Simulation summary

- metal-ferroelectric-metal stack of (001)-oriented Pca2_1 Hf₀.₅Zr₀.₅O₂ and Si-terminated CoSi₂(001) at zero bias, 8 cation planes thick, ordered alloy, fluorite-type CoSi2 strained to fit the film, abrupt single-domain model, polarization counted from cubic fluorite, with 1/2 O removed and 1/2 F added for each outermost cation at its top interface, at the bottom electrode: PBEsol with a finer k-mesh on r2SCAN+rVV10 geometries (remark: the same calculation in r2SCAN+rVV10 missed its lab check; the electrode is strained by up to 5.1%; includes any change in the interface's bonding) change in the electron barrier on polarization switching (pointing away from the electrode minus toward it) 0.07 eV